NaLaPb2O6 [#123] by MACE-MPA-0 (machine-learned potential) → C44 37.73 GPa, isotropic Poisson ratio (VRH) 0.317, isotropic aggregate V_P 5.060 km s⁻¹, transverse sound velocity v_t of the polycrystalline aggregate 2.618 km s⁻¹, elastic Debye temperature θ_D 351.3 K
CSi5 [#155] by DFT (PBEsol) → C44 53.36 GPa, isotropic Poisson ratio (VRH) 0.233, estimated Vickers hardness (empirical correlation) 10.88 GPa, isotropic aggregate V_P 8.880 km s⁻¹, transverse sound velocity v_t of the polycrystalline aggregate 5.242 km s⁻¹, elastic Debye temperature θ_D 685.0 K
B7N2P5 [#119] by PET-OMat-S (machine-learned potential) → C44 166.6 GPa, isotropic Poisson ratio (VRH) 0.152, estimated Vickers hardness (empirical correlation) 25.02 GPa, isotropic aggregate V_P 11.48 km s⁻¹, transverse sound velocity v_t of the polycrystalline aggregate 7.359 km s⁻¹, elastic Debye temperature θ_D 1116 K
YSc4Ir5 [#123] by DFT (PBEsol) → C44 81.00 GPa, isotropic Poisson ratio (VRH) 0.294, isotropic aggregate V_P 4.847 km s⁻¹, transverse sound velocity v_t of the polycrystalline aggregate 2.616 km s⁻¹, elastic Debye temperature θ_D 339.4 K